Computed values

B2GP-PLYP-D3(BJ)//ωB97X-D3(BJ) predicts that the gas-phase dissociative electron attachment e⁻ + SnCl2(OEt) → SnCl(OEt)⁻ + Cl (remark: not checked against measurements) has a thermochemical threshold energy at 0 K of 0.68 eV.